First-principles data

crystal & system & theory & product-state bond length of the newly formed B–Si bond [Å] \\
\hline
Si(001)-(2×1):H & reaction BCl3(g) + H* → BCl2* + HCl(g) (exchange with a surface group; the two bonds swap partners) at a surface Si atom, surface cell area 2.36 nm² & r²SCAN+rVV10 & 2.00 \\